PBEsol+SOC run on ilmenite-type zinc metastannate in R3̄, Co dopant on a Zn site (CoZn), 25% Co finished: total spin moment m_s of the cell = 3.011 μB, max. atomic spin moment m_s = 2.583 μB, maximum absolute local orbital moment = 0.159 μB
r²SCAN run on K2 Sb1 Se4 Y1 in P2/m, I dopant on a Se site (ISe) (next to 1 Sb and 2 Y), 1 in 16 (remark: doubtful: the cells may differ in a second way, such as a distortion that only some of them made, so their differences needn't come from the stated change) finished: substitution energy E_sub = 1.11 eV
r²SCAN run on YSc3Al2N6 in Cm, O substituting for N (next to 1 Al and 5 Sc), 8.33% O finished: lattice parameter a = 16.20 Å, cell length b = 3.105 Å, c = 5.499 Å, ⟨d⟩ from the doped site to its 6 NNs = 2.270 Å, volume change per atom = -0.118 %
MS1 run on As1 Ga2 In1 Sb2 in P3m1, Zn dopant on a Ga site (ZnGa) (site 2 of 4), 1 in 12 (remark: doubtful: it includes the strain energy of another functional's geometry) finished: substitution energy E_sub = 0.34 eV
LDA run on Li2UN2 in P-3m1, (11-20) surface, 8.6 Å film finished: WF = 2.82 eV
vdW-DF-cx run on Ti3Cu3O in Fd-3m, Se substituting for O, 1 in 4 finished: N(E) within ~0.4 eV of E_F = 0.936 states/eV per atom
SevenNet-l3i5 (machine-learned potential) run on Sc2 Zn1 Zr1 in P4/mmm finished: lowest optical-branch frequency at the BZ center (negative for an imaginary mode) = 89.56 cm⁻¹
PBEsol run on MgZn3Cd2S4Se2 in P1 finished: strong-absorption onset (α = 10 μm⁻¹) = 3.237 eV, optical reflectivity at a wavelength of 589 nm = 22.15 %, real refractive index (589 nm) = 2.750, extinction coefficient at 589 nm = 0.258, real refractive index (193 nm) = 2.339, extinction coefficient at 193 nm = 1.925
HSE06 run on Ba1 O6 Se1 Sr1 Zn1 in F4̄3m finished: enthalpy of formation = -1.83 eV atom⁻¹
r²SCAN run on B3 W4, (010) film, about 8 Å thick, with Cr for the outermost W finished: N(E) within ~0.2 eV of E_F = 0.540 states/eV per atom, spin polarization P close to the Fermi level = 19.21 %, max. atomic spin moment m_s = 2.968 μB
r²SCAN+D3(BJ) run on Hf4 S8 Te2 Zr1 in C2/m, sheet, 2 layers finished: conduction band minimum below the vacuum level = 5.00 eV
r²SCAN run on Ca3 Sn1 in P6₃/mmc, neutral native Sn interstitial (Snᵢ), 24-atom cell finished: N(E) within ~0.4 eV of E_F = 0.324 states/eV per atom